DFT results

compound	space group	theory	surface formation energy [J/m²]
NbTaN2(20-21) slab	P-6m2, #187	r²SCAN	3.02